Computed values

AlN (space group P42/mnm), (110) surface, 16.8 Å film
functional: r2SCAN meta-GGA
γ_surf: 2.6 J m-2

Nb8Ir (space group Fmmm), (0 0 1) facet, t_film = 13.7 Å
functional: GGA-PBEsol
γ_surf: 2.7 J m-2

silver indium sulfide (space group Pmn21), (1 0 0) facet, t_film = 6.2 Å
functional: r²SCAN+D4
γ_surf: 0.5 J m-2

Cu2Ge (space group P4/nmm), (1 0 0) facet, t_film = 9.2 Å
functional: GGA-PBEsol
γ_surf: 1.3 J m-2

YTaN2O (space group Pmc21), (110) surface, 12.5 Å film
functional: GGA-PBEsol
γ_surf: 1.5 J m-2

Li9BiSb2 (space group Immm), (0 0 1) facet, t_film = 13.9 Å
functional: r2SCAN meta-GGA
γ_surf: 0.6 J m-2

Sc4AgIn2Ga (space group R-3m), (10-10) facet, t_film = 5.6 Å
functional: optPBE-vdW
remark: doubtful: it includes the strain energy of another functional's geometry
γ_surf: 1.2 J m-2

Fe2IrAl3 (space group P4/mmm), (110) surface, 4.1 Å film
functional: GGA-PBEsol
γ_surf: 2.1 J m-2

CoNiCu2 (space group P3m1), (11-20) facet, t_film = 5.0 Å
functional: EAM (force field)
γ_surf: 1.9 J m-2

NiCu4Al2 (space group Cm), (010) surface, 7.1 Å film
functional: HSEsol
remark: doubtful: it includes the strain energy of another functional's geometry
γ_surf: 1.8 J m-2

Co3Ni2O8 (space group C2/m), (100) surface, 13.3 Å film
functional: r2SCAN meta-GGA
γ_surf: 1.0 J m-2

Na3BrI2 (space group I4/mmm), (1 1 0) facet, t_film = 9.4 Å
functional: BLYP
remark: doubtful: it includes the strain energy of another functional's geometry
γ_surf: 0.0 J m-2